First-principles data

Compound; Space group; Case; Method; Result
BeB2Te4; I-4; no spin; r²SCAN; "modulus of rigidity (G) 45 GPa; E 107 GPa"
NaMg3InTe5; P3m1, No. 156; -; DD-r²SCANH with spin-orbit coupling; lowest direct band-to-band transition energy minus band gap in DD-r2SCANH 0.19 eV
CaMn2Ni3; P6/mmm, No. 191; -; r²SCAN; net spin moment 1.5 μB per atom
K3BO3; P-1; -; GGA-PBE; net spin moment 0.0 μB per atom